At the r2SCAN+rVV10 level, the reaction Si-CH3 + H2S → Si-SH + CH4 of one molecule with one Si-CH3 bond in carbon-doped oxide (SiCOH) with one CH3 for every three Si (amorphous Si30C10O55H30 model) (for a single bond of 1.83 Å chosen as representative, the attacked Si having 3 O and 1 C nearest neighbours and the leaving C having 3 H and 1 Si at 110°, 111° and 112° to the bond, molecule adjacent prior to reaction) (remark: the glass is a bond-switching model) shows a distance between the attacked Si and the leaving C of 1.83 Å, a distance of the molecule's sulfur atom from the attacked silicon atom of 5.65 Å, a d(S_molecule–H_transferred) of 1.34 Å and a C(leaving)–H(transferred) distance of 6.23 Å.